Calculated properties

At the HSE06 on r2SCAN geometries level, an O atom (bonded to 2 In and 2 Zn; 3.16 Å from the defect) at an O vacancy holding one H (charge +1; as H on metal; the missing O was bonded to 1 In, 1 Ga and 1 Zn; nearest metals Ga at 2.0 Å, In at 2.1 Å, Zn at 2.7 Å, In at 3.1 Å and Ga at 3.4 Å) in amorphous InGaZnO4 generated with a cooling rate of 270 K/ps (remark: such values missed their lab check; a learned potential made the glass; the sign means little, as η is near 1) shows an oxygen-17 quadrupolar coupling C_Q of 2.26 MHz.